Calculated properties

| Compound | Space group | Method | Result | experimental value |
|---|---|---|---|---|
| Mo3AsP2 | P-6m2 | hybrid DFT (HSE06) | elastic stiffness constant C33 515.7 GPa; elastic stiffness constant C44 186.3 GPa; Poisson's ratio from the Hill-averaged bulk and shear moduli 0.242; polycrystalline longitudinal sound velocity 7.351 km/s; transverse sound velocity vt of the polycrystalline aggregate 4.290 km/s; θD from the mean sound velocity 579.5 K | - |
| GaAs | P63/mmc | DFT (r2SCAN) | elastic stiffness constant C33 121.3 GPa; elastic stiffness constant C44 35.07 GPa; Poisson's ratio from the Hill-averaged bulk and shear moduli 0.350; polycrystalline longitudinal sound velocity 4.274 km/s; transverse sound velocity vt of the polycrystalline aggregate 2.051 km/s; θD from the mean sound velocity 256.7 K | GaAs (F-43m): Poisson's ratio = 0.24, longitudinal speed of sound = 5.24 km/s, transverse speed of sound = 3.35 km/s (single crystal, 300 K, piezoelectrically active shear mode), Debye temperature = 358 K (single crystal, 200 K, calorimetric) |
| trigonal SnNb2S6 | P-3m1 | rVV10 | elastic stiffness constant C33 46.87 GPa; elastic stiffness constant C44 12.49 GPa; Poisson's ratio from the Hill-averaged bulk and shear moduli 0.247 | - |
| CaPtTe | I41md | DFT (PBEsol) | elastic stiffness constant C33 160.0 GPa; elastic stiffness constant C44 8.32 GPa; Poisson's ratio from the Hill-averaged bulk and shear moduli 0.402; polycrystalline longitudinal sound velocity 3.441 km/s; transverse sound velocity vt of the polycrystalline aggregate 1.393 km/s; θD from the mean sound velocity 161.9 K | - |
| tetragonal PtTiSr | P4/nmm | DFT (PBEsol) | elastic stiffness constant C33 54.29 GPa; elastic stiffness constant C44 25.09 GPa; direction-averaged Drude plasma frequency 3.369 eV; free-carrier plasma energy in the ab plane 4.002 eV; free-carrier plasma energy in the c direction 1.423 eV; directionally averaged resistivity–mean free path product 15.82 10⁻¹⁶ Ω m² | - |
| tetragonal IrRhSrGe2 | I-4m2 | DFT (PBEsol) | elastic stiffness constant C33 134.0 GPa; elastic stiffness constant C44 67.54 GPa; direction-averaged Drude plasma frequency 3.959 eV; free-carrier plasma energy in the ab plane 3.372 eV; free-carrier plasma energy in the c direction 4.928 eV; directionally averaged resistivity–mean free path product 21.30 10⁻¹⁶ Ω m² | - |
| Zr3C2 | P-3m1 | DFT (PBEsol) | elastic stiffness constant C33 238.6 GPa; elastic stiffness constant C44 30.93 GPa; Poisson's ratio from the Hill-averaged bulk and shear moduli 0.313; polycrystalline longitudinal sound velocity 6.033 km/s; transverse sound velocity vt of the polycrystalline aggregate 3.150 km/s; θD from the mean sound velocity 422.8 K | - |
| tetragonal Zr2N2O | I4/mmm | DFT (PBEsol) | elastic stiffness constant C33 273.9 GPa; elastic stiffness constant C44 17.60 GPa; Poisson's ratio from the Hill-averaged bulk and shear moduli 0.386; polycrystalline longitudinal sound velocity 6.975 km/s; transverse sound velocity vt of the polycrystalline aggregate 3.007 km/s; θD from the mean sound velocity 389.1 K | - |
| Cd3HgS3Te | R3m | LC-ωPBE | elastic stiffness constant C33 101.7 GPa; elastic stiffness constant C44 16.33 GPa; Poisson's ratio from the Hill-averaged bulk and shear moduli 0.366; polycrystalline longitudinal sound velocity 3.888 km/s; transverse sound velocity vt of the polycrystalline aggregate 1.787 km/s; θD from the mean sound velocity 200.8 K | - |
| tetragonal FeLa3Sb | P4mm | DFT (PBEsol) | elastic stiffness constant C33 106.0 GPa; elastic stiffness constant C44 23.12 GPa; Poisson's ratio from the Hill-averaged bulk and shear moduli 0.297; polycrystalline longitudinal sound velocity 3.505 km/s; transverse sound velocity vt of the polycrystalline aggregate 1.884 km/s; θD from the mean sound velocity 207.7 K | - |
| LaPtAsO6 | P312 | HISS | elastic stiffness constant C33 223.8 GPa; elastic stiffness constant C44 70.20 GPa; Poisson's ratio from the Hill-averaged bulk and shear moduli 0.328; polycrystalline longitudinal sound velocity 6.111 km/s; transverse sound velocity vt of the polycrystalline aggregate 3.091 km/s; θD from the mean sound velocity 442.3 K | - |
| tetragonal GaAgGe5 | P4/mmm | hybrid DFT (HSE06) | elastic stiffness constant C33 84.14 GPa; elastic stiffness constant C44 5.12 GPa; Poisson's ratio from the Hill-averaged bulk and shear moduli 0.425; polycrystalline longitudinal sound velocity 3.574 km/s; transverse sound velocity vt of the polycrystalline aggregate 1.291 km/s; θD from the mean sound velocity 162.0 K | - |